DFT results

## double perovskite Sr2SmSbO6
r2SCAN results
electronic permittivity by r2SCAN: 3.76

## K2U2O7 (space group P21/c)
r2SCAN results
capacity on filling it with Li: 79 mAh/g